First-principles data

At the DFT-r2SCAN level, Re substituting for V in CaV2O6 (C2/m) (16.7% Re) shows a lattice constant a of 10.28 Å, a lattice constant b of 3.702 Å, a lattice constant c of 7.083 Å, a mean distance from the doped site to its 5 nearest neighbours of 1.853 Å and a change in volume per atom of 2.656 %.

At the r2SCAN+D3(BJ)-ATM level, the (110) surface plane of BaMgGe (P213) (15.3 Å thick) shows an electron affinity of 2.08 eV.

According to TPSS, the (010) surface plane of AcHO2 (P21/m) (12.2 Å thick) (remark: doubtful: it includes the strain energy of another functional's geometry) has a surface energy of 0.64 J/m².

At the PET-OMat-S (machine-learned potential) level, a neutral phosphorus-on-copper antisite defect (next to 12 Cu) in Cu7P (Fm-3m) (phosphorus-rich, 32 atoms/cell) shows a formation energy of -0.16 eV.

According to DFT-HSE06, RbKAgAs (P21/m) has a calculated band gap of 1.85 eV.

According to DFT-HSE06, the (100) surface plane of Y2Sc3GaN6 (C2/m) (6.9 Å thick) has a surface energy of 0.87 J/m².

At the DFT-PBEsol level, a neutral missing zirconium atom in ZrAgZnSn (Pmmm) (supercell size: 32 atoms) shows a density of states within about 0.4 eV of the Fermi level of 0.438 states/eV per atom.

At the DFT-r2SCAN level, tin substituting for aluminum (next to 6 Al, 1 Cu, 1 Pt and 4 W) in W4PtCuAl10 (Fmmm) (1 out of 20) shows a density of states within about 0.4 eV of the Fermi level of 0.241 states/eV per atom.

At the DFT-HSE06 level, the (11-20) surface of LaFe2Si (R3m) (5.9 Å film) shows a density of states within about 0.2 eV of the Fermi level of 0.476 states/eV per atom, a spin polarisation near the Fermi level of -12.48 % and a largest spin moment on one atom of 2.850 μB.

According to DFT-PBEsol, a (10-10) film of Na3Ba3As2Bi (slab thickness of about 7 Å, indexed in the ordered cell, Ba atoms nearest the surface replaced with Ca) has a mean distance to the nearest neighbour of 2.987 Å, a height between the outermost atoms of 5.258 Å and a distance from a replaced site to the nearest atom of the rest of the film of 2.860 Å.

According to PET-OMAD-S (machine-learned potential), SrY3In2 (Pmc21) (remark: without LO-TO splitting) has a highest zone-center phonon of 173 cm⁻¹.

At the DFT-r2SCAN level, rhodium substituting for tin in kesterite CZTS (1 out of 4) (remark: doubtful) shows a calculated widest gap near the Fermi level of 0.228 eV.